r²SCAN+rVV10 run on a single Co adatom on Cu(100) with Ni in a quarter of its top layer (remark: not checked against measurements; the added element's arrangement is assumed) finished: hopping diffusion barrier in the easiest direction = 0.828 eV, barrier for exchange with a surface atom = 0.937 eV
r²SCAN run on zincblende SiGe, Wᵢ, an ordered alloy, in its lowest form at each charge (remark: not checked against measurements) finished: relaxation volume (charge 0) = 5.1 Å³, slope of the formation energy with tensile biaxial strain in the (001) plane (charge 0) = -35 meV/%, slope of the formation energy with tensile strain under uniaxial stress along [110] (charge 0) = -17 meV/%
RPBE + harmonic transition-state theory on rescaled r²SCAN geometries and vibrations run on OsAl (#221), migration of the hydrogen interstitial, no tunneling, under 1 bar of H2, as if the solution stayed dilute and no compound formed (remark: not checked against measurements) finished: log10 of the permeability in atoms/(m s) (100 °C) = 6.1, log10 of the permeability in atoms/(m s) (400 °C) = 12.1, log10 of the permeability in atoms/(m s) (800 °C) = 14.8
PBE0-D3(BJ) run on the gas-phase reaction Sn(iPr)4 → SnH(iPr)3 + propene (remark: not checked against measurements) finished: activation enthalpy at 298 K (one step) = 302.6 kJ/mol, activation entropy at 298 K and 1 bar (one step) = -4 J/(mol K)
r²SCAN+rVV10 run on a free-standing (100) film of 5 cation layers cut from rock salt (Fm-3m) GaN, bare (remark: not checked against measurements) finished: effective coordination number in cation layer 1 (counted from the surface, mean of both faces) = 5.0, effective coordination number in cation layer 2 (counted from the surface, mean of both faces) = 6.0, effective coordination number in cation layer 3 (counted from the surface, mean of both faces) = 6.0
optB88-vdW//rev-vdW-DF2 run on elementary step COH* → OH* + C* on Al₃Ta(110) with Al termination (remark: the same calculation in rev-vdW-DF2 missed its lab check) finished: activation barrier from the adsorbed reactant = 0.33 eV
r²SCAN+rVV10 run on bare W(110), reaction MoO2(acac)2 → MoO2(acac)* + acac* (MoO2(acac)2 = bis(acetylacetonato)dioxomolybdenum), 1.48 nm² cell (remark: not checked against measurements; other bonds change too) finished: reaction energy (from the separated reactants to the adsorbed products, with the surface annealed) = -6.48 eV
DLPNO-CCSD(T)/CBS//B3LYP-D4 plus ωB97M-V/SMD solvation run on reaction H₂O + SiF₃(OS(O)₂(OH)) → H₂SO₄ + SiF₃(OH) in aqueous solution, undissociated molecules at 1 mol/L in pure water, no explicit solvent (remark: checked against only a few measurements) finished: Gibbs energy of reaction at 25 °C = -48.2 kJ/mol
rev-vdW-DF2 run on MoI₄/Mo(321) (remark: some starts fell apart, so it may be short-lived) finished: zero-point energy change on adsorption = 0.01 eV, net Bader charge on the adsorbate = -1.16 e, work function change on adsorption (one adsorbate per 1.11 nm²) = -0.21 eV, highest harmonic wavenumber of the adsorbate = 177 cm-1
RPBE ΔSCF on r²SCAN+rVV10 geometries run on clean Ru(0001), C atom (in C5H7O2; bonded to O and 2 C, and to Ru of the surface) of the adsorbed product of the step Cu(acac)2 → Cu(acac)* + acac*, coverage 0.99 per nm² (remark: not checked against measurements; the product may have lower forms) finished: core-level C 1s binding-energy shift (relative to C bonded to 4 H in gaseous CH4, after adding the adsorbate-free surface's work function) = -0.09 eV
r²SCAN+rVV10 run on bare Si(001) slab with the (2×1) reconstruction, band of the bend of GeH bonded to three Si (2 modes per cell) at the reacting site after the step AsH3(g) → AsH2* + H* (at the two atoms of one dimer (bare Si and bare Ge)), 2.4 nm² cell (remark: the product may have lower forms) finished: harmonic wavenumber (intensity-weighted mean) = 570 cm-1, harmonic wavenumber with D in place of H = 409 cm-1
DD-r²SCAN run on zinc-blende GaAs (F-43m), interstitial H, in its lowest form at each charge finished: transition level above valence band (+1/-1) = 0.89 eV, pressure coefficient of the transition level's height above the valence band (+1/-1) = -30 meV/GPa, pressure coefficient of the transition level's depth below the conduction band (+1/-1) = 144 meV/GPa
rev-vdW-DF2//r²SCAN+rVV10 run on SiH₃Cl on amorphous Al₂O₃ with 7.2 OH/nm², coverage 0.90 per nm², intact (remark: not checked against measurements; one small patch, and a learned potential made the glass; the surface is metastable, as it has a lower form; a bond of the surface opens) finished: adsorption energy (negative if bound) = -0.91 eV
HISS run on an O vacancy in amorphous In-Zn oxide (In:Zn = 1:1), 162-atom sample no. 5, Fermi level at the conduction band minimum, against ½O2 (remark: a learned potential made the glass; not checked against measurements; the highest saddle's energy is only estimated; corrected for the glass's own relaxation) finished: lowest formation energy plus long-range migration barrier (charge +2) = 3.83 eV
HSE06 at r²SCAN's lattice run on alpha-quartz SiO₂, (C_{Si} + Oᵢ) complex, charge +1, C1 symmetry, local vibrational mode: the highest of 2 (remark: its lab check passed, but had no case like this) finished: harmonic wavenumber = 1573 cm-1
B2GP-PLYP-D3(BJ)//ωB97X-D3(BJ) run on gaseous Rh(acac), name: (acetylacetonato)rhodium (remark: a ground state's spin is unsure) finished: electronic energy of the triplet relative to the singlet = -0.03 eV